With SevenNet-l3i5 (machine-learned potential), we obtain for Al$_{4}$Nb$_{3}$C$_{6}$ (R$\bar{3}$m, #166) an elastic stiffness constant C$_{44}$ of 119.6 GPa, a Poisson's ratio (Voigt–Reuss–Hill average) of 0.260, a polycrystalline P-wave velocity of 8.309 km/s, a shear sound speed (polycrystalline) of 4.731 km/s and a Debye temperature derived from elastic moduli of 697.0 K.

Calculations on RuCo$_{2}$NiSi$_{2}$ (P3m1, #156) with PET-OMat-S (machine-learned potential) yield an elastic stiffness constant C$_{44}$ of 56.68 GPa, a Poisson's ratio (Voigt–Reuss–Hill average) of 0.396, a polycrystalline P-wave velocity of 5.997 km/s, a shear sound speed (polycrystalline) of 2.487 km/s and a Debye temperature derived from elastic moduli of 372.4 K.

With PET-OMat-S (machine-learned potential), we obtain for MgCr3VSe8 (R3m) an elastic stiffness constant C$_{44}$ of 18.55 GPa, a Poisson's ratio (Voigt–Reuss–Hill average) of 0.309, a polycrystalline P-wave velocity of 3.891 km/s, a shear sound speed (polycrystalline) of 2.046 km/s and a Debye temperature derived from elastic moduli of 243.4 K.

Calculations on Zr3Te2Se (R32) with DFT-PBEsol yield an elastic stiffness constant C$_{44}$ of 115.0 GPa, a Poisson's ratio (Voigt–Reuss–Hill average) of 0.251, a polycrystalline P-wave velocity of 5.128 km/s, a shear sound speed (polycrystalline) of 2.957 km/s and a Debye temperature derived from elastic moduli of 348.3 K.

Calculations on TiGeO$_{4}$ (I$\bar{4}$, #82) with MACE-MPA-0 (machine-learned potential) yield an elastic stiffness constant C$_{44}$ of 6.89 GPa, a Poisson's ratio (Voigt–Reuss–Hill average) of 0.229, a polycrystalline P-wave velocity of 3.621 km/s, a shear sound speed (polycrystalline) of 2.146 km/s and a Debye temperature derived from elastic moduli of 257.6 K.

Calculations on FeNi$_{2}$Al$_{3}$ (P4/mmm, #123) with PET-OMat-S (machine-learned potential) yield an elastic stiffness constant C$_{44}$ of 122.0 GPa, a highest zone-center phonon frequency of the computed cell of 382.6 cm⁻¹, a Poisson's ratio (Voigt–Reuss–Hill average) of 0.275, a polycrystalline P-wave velocity of 6.884 km/s, a shear sound speed (polycrystalline) of 3.836 km/s and a Debye temperature derived from elastic moduli of 556.9 K.

With PET-OMAD-S (machine-learned potential), we obtain for ordered CaIn$_{0.8}$Al$_{0.2}$ (P4/mmm, #123) (constrained to the Ca$_{5}$Mg$_{4}$Al lattice) an elastic stiffness constant C$_{44}$ of 29.43 GPa, a Poisson's ratio (Voigt–Reuss–Hill average) of 0.256, a polycrystalline P-wave velocity of 3.432 km/s, a shear sound speed (polycrystalline) of 1.966 km/s and a Debye temperature derived from elastic moduli of 211.9 K.

With MACE-MPA-0 (machine-learned potential), we obtain for Ti$_{2}$Mo$_{5}$ (R$\bar{3}$m, #166) an elastic stiffness constant C$_{44}$ of 109.2 GPa, a Poisson's ratio (Voigt–Reuss–Hill average) of 0.335, a polycrystalline P-wave velocity of 6.231 km/s, a shear sound speed (polycrystalline) of 3.103 km/s and a Debye temperature derived from elastic moduli of 412.6 K.

With DFT (LDA), we obtain for CaIn (Pm$\bar{3}$m, #221) (constrained to the CaLi lattice) an elastic stiffness constant C$_{44}$ of 30.29 GPa, a polycrystalline P-wave velocity of 3.339 km/s, a shear sound speed (polycrystalline) of 1.972 km/s and a Debye temperature derived from elastic moduli of 212.2 K.

Calculations on Y$_{3}$Ru$_{2}$Al (P4/mmm, #123) (constrained to the Y$_{3}$Ru$_{2}$In lattice) with PET-OMat-S (machine-learned potential) yield an elastic stiffness constant C$_{44}$ of 32.04 GPa, a Poisson's ratio (Voigt–Reuss–Hill average) of 0.295, a polycrystalline P-wave velocity of 4.287 km/s, a shear sound speed (polycrystalline) of 2.313 km/s and a Debye temperature derived from elastic moduli of 273.5 K.

Calculations on CaBiAsO$_{6}$ (P312, #149) with SevenNet-0 (machine-learned potential) yield an elastic stiffness constant C$_{44}$ of 35.24 GPa, a Poisson's ratio (Voigt–Reuss–Hill average) of 0.305, a polycrystalline P-wave velocity of 5.143 km/s, a shear sound speed (polycrystalline) of 2.726 km/s and a Debye temperature derived from elastic moduli of 379.1 K.

Calculations on Mg6S3Se2Te (R3m) with MACE-MPA-0 (machine-learned potential) yield an elastic stiffness constant C$_{44}$ of 13.87 GPa, a Poisson's ratio (Voigt–Reuss–Hill average) of 0.347, a polycrystalline P-wave velocity of 5.055 km/s, a shear sound speed (polycrystalline) of 2.450 km/s and a Debye temperature derived from elastic moduli of 275.3 K.

With B3LYP, we obtain for Co$_{2}$BO$_{3}$F (R$\bar{3}$c, #167) (remark: not the ground state) an elastic stiffness constant C$_{44}$ of 5.75 GPa, a largest on-site spin moment of 2.609 μ_B and a Poisson's ratio (Voigt–Reuss–Hill average) of 0.403.

With MACE-MPA-0 (machine-learned potential), we obtain for LaIr$_{3}$Ni$_{2}$ (P6/mmm, #191) an elastic stiffness constant C$_{44}$ of 83.96 GPa, a Poisson's ratio (Voigt–Reuss–Hill average) of 0.317, a polycrystalline P-wave velocity of 4.544 km/s, a shear sound speed (polycrystalline) of 2.354 km/s and a Debye temperature derived from elastic moduli of 307.1 K.

With MACE-MPA-0 (machine-learned potential), we obtain for MnFePt$_{4}$Ga$_{2}$ (P4/mmm, #123) an elastic stiffness constant C$_{44}$ of 70.50 GPa, a Poisson's ratio (Voigt–Reuss–Hill average) of 0.360, a polycrystalline P-wave velocity of 4.234 km/s, a shear sound speed (polycrystalline) of 1.982 km/s and a Debye temperature derived from elastic moduli of 270.7 K.

Calculations on Hf2GaN (R-3m) with MACE-MPA-0 (machine-learned potential) yield an elastic stiffness constant C$_{44}$ of 58.35 GPa, a Poisson's ratio (Voigt–Reuss–Hill average) of 0.314, a polycrystalline P-wave velocity of 4.353 km/s, a shear sound speed (polycrystalline) of 2.265 km/s and a Debye temperature derived from elastic moduli of 303.0 K.

With CHGNet 0.3.0 (machine-learned potential), we obtain for Ba$_{3}$ScMn$_{2}$O$_{9}$ (P$\bar{3}$m1, #164) (remark: not the ground state) an elastic stiffness constant C$_{44}$ of 55.49 GPa, a Poisson's ratio (Voigt–Reuss–Hill average) of 0.287, a polycrystalline P-wave velocity of 5.725 km/s, a shear sound speed (polycrystalline) of 3.129 km/s and a Debye temperature derived from elastic moduli of 437.8 K.

With PET-OMat-S (machine-learned potential), we obtain for Sn4S2SeTe (R3m) an elastic stiffness constant C$_{44}$ of 8.78 GPa, a Poisson's ratio (Voigt–Reuss–Hill average) of 0.374, a polycrystalline P-wave velocity of 2.815 km/s, a shear sound speed (polycrystalline) of 1.265 km/s and a Debye temperature derived from elastic moduli of 140.3 K.

With SevenNet-0 (machine-learned potential), we obtain for ordered ZnS$_{0.2}$Te$_{0.8}$ (I$\bar{4}$, #82) an elastic stiffness constant C$_{44}$ of 20.49 GPa, a Poisson's ratio (Voigt–Reuss–Hill average) of 0.356, a polycrystalline P-wave velocity of 3.532 km/s, a shear sound speed (polycrystalline) of 1.672 km/s and a Debye temperature derived from elastic moduli of 185.6 K.

With PET-MAD-S 1.6 (machine-learned potential), we obtain for Mg$_{3}$Y$_{3}$AuSi$_{2}$ (P$\bar{6}$2m, #189) an elastic stiffness constant C$_{44}$ of 65.31 GPa, a Poisson's ratio (Voigt–Reuss–Hill average) of 0.211, a polycrystalline P-wave velocity of 5.190 km/s, a shear sound speed (polycrystalline) of 3.142 km/s and a Debye temperature derived from elastic moduli of 370.6 K.

With SevenNet-l3i5 (machine-learned potential), we obtain for Ba$_{2}$GaO$_{4}$ (I4/mmm, #139) an elastic stiffness constant C$_{44}$ of 31.16 GPa, a Poisson's ratio (Voigt–Reuss–Hill average) of 0.300, a polycrystalline P-wave velocity of 4.555 km/s, a shear sound speed (polycrystalline) of 2.433 km/s and a Debye temperature derived from elastic moduli of 320.6 K.

Calculations on ordered In$_{0.25}$Ga$_{0.25}$Al$_{0.5}$Sb (R3m, #160) with SevenNet-l3i5 (machine-learned potential) yield an elastic stiffness constant C$_{44}$ of 13.62 GPa, a Poisson's ratio (Voigt–Reuss–Hill average) of 0.318, a Vickers hardness predicted by an empirical model of 2.362 GPa, a polycrystalline P-wave velocity of 3.514 km/s, a shear sound speed (polycrystalline) of 1.814 km/s and a Debye temperature derived from elastic moduli of 191.1 K.

With EAM (force field), we obtain for Fe$_{8}$CoNi (P3m1, #156) an elastic stiffness constant C$_{44}$ of 31.63 GPa, a Poisson's ratio (Voigt–Reuss–Hill average) of 0.377, a polycrystalline P-wave velocity of 4.418 km/s, a shear sound speed (polycrystalline) of 1.965 km/s and a Debye temperature derived from elastic moduli of 290.9 K.

Calculations on MgTe (R$\bar{3}$m, #166) with PET-OMAD-S+D3(BJ) (machine-learned potential) yield an elastic stiffness constant C$_{44}$ of 11.78 GPa and a Poisson's ratio (Voigt–Reuss–Hill average) of 0.309.

Calculations on RbPrTe$_{2}$ (R$\bar{3}$m, #166) with SevenNet-0 (machine-learned potential) yield an elastic stiffness constant C$_{44}$ of 9.52 GPa, a Poisson's ratio (Voigt–Reuss–Hill average) of 0.298, a polycrystalline P-wave velocity of 2.663 km/s, a shear sound speed (polycrystalline) of 1.429 km/s and a Debye temperature derived from elastic moduli of 137.9 K.

With PET-OMat-S (machine-learned potential), we obtain for KMg$_{4}$Bi$_{3}$ (P4/mmm, #123) an elastic stiffness constant C$_{44}$ of 2.74 GPa and a Poisson's ratio (Voigt–Reuss–Hill average) of 0.340.

Calculations on Ni$_{2}$AuAl (P4/mmm, #123) with MACE-MPA-0 (machine-learned potential) yield an elastic stiffness constant C$_{44}$ of 92.24 GPa, a Poisson's ratio (Voigt–Reuss–Hill average) of 0.369, a polycrystalline P-wave velocity of 4.428 km/s, a shear sound speed (polycrystalline) of 2.017 km/s and a Debye temperature derived from elastic moduli of 286.9 K.

With PET-MAD-S 1.6 (machine-learned potential), we obtain for Ag$_{6}$HgGa (P4/mmm, #123) an elastic stiffness constant C$_{44}$ of 32.22 GPa, a Poisson's ratio (Voigt–Reuss–Hill average) of 0.377, a polycrystalline P-wave velocity of 3.190 km/s, a shear sound speed (polycrystalline) of 1.416 km/s and a Debye temperature derived from elastic moduli of 182.8 K.

Calculations on SrPdAs (P-6m2) (on the lattice of BaPdAs) with PET-MAD-S 1.6 (machine-learned potential) yield an elastic stiffness constant C$_{44}$ of 17.34 GPa, a Poisson's ratio (Voigt–Reuss–Hill average) of 0.311, a polycrystalline P-wave velocity of 3.759 km/s, a shear sound speed (polycrystalline) of 1.967 km/s and a Debye temperature derived from elastic moduli of 220.7 K.

Calculations on Hf$_{5}$Tl$_{2}$N$_{3}$ (R$\bar{3}$m, #166) with PET-OMat-S (machine-learned potential) yield an elastic stiffness constant C$_{44}$ of 80.65 GPa, a Poisson's ratio (Voigt–Reuss–Hill average) of 0.282, a polycrystalline P-wave velocity of 4.271 km/s, a shear sound speed (polycrystalline) of 2.351 km/s and a Debye temperature derived from elastic moduli of 309.2 K.

Calculations on TiTaWCo (F$\bar{4}$3m, #216) with DFT-HSE06 yield an elastic stiffness constant C$_{44}$ of 88.71 GPa, a Poisson's ratio (Voigt–Reuss–Hill average) of 0.290, a polycrystalline P-wave velocity of 5.268 km/s, a shear sound speed (polycrystalline) of 2.867 km/s and a Debye temperature derived from elastic moduli of 386.6 K.

With PET-MAD-S 1.6 (machine-learned potential), we obtain for Ta$_{2}$AuAl (I4/mmm, #139) an elastic stiffness constant C$_{44}$ of 99.73 GPa and a Poisson's ratio (Voigt–Reuss–Hill average) of 0.365.